{"compound": "clean W(110) surface", "system": "surface W atom (bonded to 2 H and 10 W, and to 2 C of the adsorbate; 0.2 Å above the adsorbate-free surface's top heavy atom) beside intact adsorbed (2,4-dimethylpentadienyl)(ethylcyclopentadienyl)ruthenium, coverage 0.88 per nm²", "method": "RPBE ΔSCF on r2SCAN+rVV10 geometries", "remark": "its lab check passed, but had no case like this; partly dissociated, with a bond stretched by over 18%", "W 4f7/2 BE (vs. EF, one-point calibration to experiment) [eV]": 31.61, "tungsten 4f7/2 core-electron binding energy shift (ΔCEBE) from the same level in the substrate [eV]": 0.22}
{"compound": "W(110)/a-HfO₂/W(110) stack with 6.2 extra O atoms per nm²", "system": "W atom (bonded to 1 O at 2.05 Å and 6 W at 2.51 to 3.00 Å; 0.4 Å into the electrode from the electrode's outer plane) in a stack", "method": "PBEsol ΔSCF on r2SCAN geometries", "remark": "atoms' shifts narrowly missed their lab check; one small model of the interface; the stack has a lower, rebuilt form", "W 4f7/2 BE (vs. EF, calibrated to one measured line) [eV]": 30.78, "EB(W 4f) − mean EB(W 4f, electrode interior) [eV]": -0.35, "initial-state contribution to the W 4f core-level shift relative to the mean line inside the electrode [eV]": -0.30, "W 4f BE shift due to final-state effects, relative to the mean BE inside the electrode [eV]": -0.05}